| Compound | Symmetry | Method | Hafnium 5d occupation number per atom | Manganese 3d occupation number per atom | Occupied Mn 3d band center relative to the Fermi level [eV] | Silicon 3p occupation number per atom | Occupied Si 3p band center relative to the Fermi level [eV] | Carbon 2p occupation number per atom |
|---|---|---|---|---|---|---|---|---|
| Mn2HfSiC | Cmcm, No. 63 | r²SCAN | 2.9 | 5.9 | -2.48 | 3.1 | -4.03 | 3.4 |